Computed values

r²SCAN+rVV10 predicts that Nb/InP(110) (single adatom, bare surface) has a nearest P neighbor distance in the transition-state geometry of the most favorable hop of 2.48 Å, a saddle-point height over the outermost atom of the clean surface, lowest-energy hopping path of -0.03 Å, a net Bader charge at the saddle point of the lowest-energy hopping path of 0.96 e and a magnitude of the adatom's Hirshfeld magnetic moment (spin only) at the easiest hop's transition state of 2.30 μ_B.